Calculated properties

* Ru(0001) with adsorbed InCl3 and no other surface species or termination layer, coverage 0.99 per nm², reacted: split into InCl (on Ru) and 2 × Cl (on Ru), 2 In-Cl bonds opened: rev-vdW-DF2 (remark: the same calculation in r2SCAN+rVV10 missed its lab check; counts from the monomer, though the vapour can be largely dimers) reactive adsorption energy from the gas (negative if exothermic) -4.51 eV